Computed values

PBE gives the (100) surface of MnP-type PtGe in Pnma (5.8 Å film) a vacuum work function of 4.87 eV.
PBE gives LaGeSi in I4̄m2 an E_f of -0.66 eV atom⁻¹.
PBEsol predicts that the (112̄0) surface of MgHgZnTe₃ (magnesium mercury zinc telluride) in P3m1 (9.0 Å film) has a valence band maximum below the vacuum level of 5.29 eV.
r2SCAN predicts that the (100) surface of Sn₂ZnO₃ (tin zinc oxide) in C2/m (13.3 Å film) has an average nearest-neighbour interatomic distance of 2.066 Å, a distance between the top and bottom atomic planes of the slab of 11.88 Å and a minimum distance between any two atoms of 1.968 Å.
LDA predicts that Pb substituting for Sb (site 2 of 2) in a sheet of GeSb2Te4 (12.5% Pb) (remark: doubtful) has a vacuum work function of 5.07 eV.
PET-MAD-S 1.6 (machine-learned potential) gives molybdenum substituting for hafnium in TiHfCN in R3m (1 in 7) a substitution energy of 2.45 eV.
RPBE gives Zr₃CN in R3̄ a DOS near EF (about ±0.4 eV) of 0.600 states/eV per atom.
SevenNet-0 (machine-learned potential) predicts that intermetallic CoPtAuCu in Pmm2 has an E_f of 0.03 eV atom⁻¹.
PBEsol predicts that neutral fluorine at an interstitial site in Si₅C in Imm2 (30-atom cell) has a maximum displacement of a host atom from its unrelaxed position of 1.011 Å.
HSE06 predicts that ScInO3 in R3c has a calculated band gap Eg of 4.43 eV.
PBE gives the (100) surface of CuBiSCl₂ in Cmcm (6.0 Å film) an average nearest-neighbour interatomic distance of 2.423 Å, a distance between the top and bottom atomic planes of the slab of 6.385 Å and a minimum distance between any two atoms of 2.222 Å.
optB88-vdW predicts that the (110) surface of chalcopyrite ZnSnAs₂ (4.1 Å film) has an E_surf of 0.58 J m-2.
PBE gives the (10-10) surface of Ti2InN3 in P-3m1 (5.3 Å film) a valence band maximum below the vacuum level of 5.43 eV.
PBE+D3(BJ) gives a freestanding sheet of CaNiPI in R3m (2 layers) a DOS near EF (about ±0.2 eV) of 0.800 states/eV per atom, a spin polarisation near the Fermi level of 10.34 % and a largest on-site spin moment of 0.284 Bohr magnetons.
r2SCAN predicts that the (112̄0) surface of HfMoN₂ (hafnium molybdenum nitride) in P6̄m2 (7.2 Å film) has an E_surf of 1.32 J m-2.
r2SCAN predicts that the (100) surface of PdNiGaAs (palladium nickel gallium arsenide) in Pmn2₁ (7.0 Å film) has an E_surf of 1.23 J m-2.
PBEsol predicts that tellurium substituting for phosphorus (next to 3 Cd and 1 Sn) in CdSnP₂ (cadmium tin phosphide) in R3m (7.14% Te) has a DOS near EF (about ±0.4 eV) of 0.181 states/eV per atom.
r2SCAN gives Sn4S5TeSe2 in Cm a V/N of 26.0 Å^3/atom.
PBE gives the (100) surface of intermetallic Hg₃In in Pmmn (5.7 Å film) a vacuum work function of 3.90 eV.
EAM (force field) predicts that CoPtNi in P2/m has a modulus of rigidity (Hill average) of 53.69 GPa, a VRH-averaged elastic modulus E of 147.8 GPa, a ν_VRH of 0.377, a longitudinal acoustic velocity (polycrystalline average) of 4.345 km/s, a transverse elastic wave velocity in the polycrystal of 1.932 km/s and a Debye temperature ΘD from the average sound velocity of 283.2 K.
PET-MAD-S 1.6 (machine-learned potential) predicts that a neutral lanthanum vacancy defect in KZnLaH₆ (potassium zinc lanthanum hydride) in P3m1 (54-atom cell, from the pure elements) has a defect formation enthalpy ΔHf of 5.10 eV.
PBEsol predicts that a (10-10) film of ZnO (about 11 Å thick) has a CBM depth below vacuum of 5.03 eV.
PBEsol predicts that Ti₂N₂S in Cmc2₁ (remark: doubtful) has a hole effective mass mh* harmonically averaged over directions of 1.516 m₀.
LDA predicts that a sheet of WSeTe in P-3m1 (3 layers) (remark: doubtful) has a valence band maximum below the vacuum level of 5.06 eV.
AM05 predicts that gallium substituting for zinc (site 2 of 2) in Mg₂Zn₂S₃Se in Cm (under +1.6% of biaxial strain in the (10-10) plane (on the ordered crystal's own axes), 12.5% Ga) (remark: doubtful: the moment doesn't fit the electron count, so bands are partly filled on this k-mesh) has a net spin magnetic moment per cell of 0.556 Bohr magnetons and a largest on-site spin moment of 0.183 Bohr magnetons.
rVV10 gives gallium substituting for tin (site 3 of 6) in Sn₆C₅Ge in P3m1 (16.7% Ga) a DOS near EF (about ±0.4 eV) of 0.112 states/eV per atom.
PBEsol+D3 predicts that the (110) surface of beta-SrSi₂ in I4₁/amd (4.7 Å film) (remark: doubtful: it includes the strain energy of another functional's geometry) has an E_surf of 0.90 J m-2.
optB88-vdW predicts that TiAl₂GaO₆ (titanium aluminum gallium oxide) in R3 has a calculated band gap Eg of 0.00 eV.
r2SCAN gives intermetallic AgPb₃ in Fm3̄m a density of 10.88 g cm⁻³, an average nearest-neighbour interatomic distance of 3.307 Å, a lattice parameter along the a axis of 7.636 Å, an average distance from Pb to its 8 nearest neighbors of 3.307 Å and an average distance from Ag to its 8 nearest neighbors of 3.307 Å.
LDA gives the (110) surface of fcc Ni (7.3 Å film) a net magnetization of 0.67 μB/atom.
PBE gives In substituting for Ba in Ba2NbZrO6 in P4/mmm (1 in 8) (remark: doubtful: it includes the strain energy of another functional's geometry) a substitution energy of 3.63 eV.
PBEsol gives C40 NbSi₂ in P6₂22 a DOS near EF (about ±0.2 eV) of 0.391 states/eV per atom.